Computed values

When a C_N-B_Al pair in AlN (0 charge state, S = 1/2, symmetry close to C1) is calculated with DD-PBE0 on HSE06 geometries, the total net spin on aluminum atoms is 0.15 electrons, the total net spin on boron atoms is -0.01 electrons, the total net spin on carbon atoms is 0.62 electrons and the total net spin on nitrogen atoms is 0.24 electrons. We ran r²SCAN with half a core hole on an O atom (neighbours Zn at 1.88 Å (which has 4 O), Zn at 1.97 Å (4 O), In at 2.09 Å (5 O)) in amorphous phase of In-Ga-Zn-O with 3:1:1 cation stoichiometry (undefected host, quenched structure no. 6, broadening width 1 eV, energies corrected to reproduce the experimental peak in ZnO) (remark: not checked against measurements; a learned potential made the glass) and found that its absolute height of the 1st of 4 peaks in the oxygen K-edge absorption spectrum is 0.76 Mb, its σ_abs at O K-edge peak 2 of 4 is 0.92 Mb, its maximum cross-section of the 3rd of 4 peaks in the O K-edge absorption spectrum is 0.93 Mb and its O K-edge NEXAFS peak height (absolute cross section, 4th of 4 peaks) is 0.78 Mb.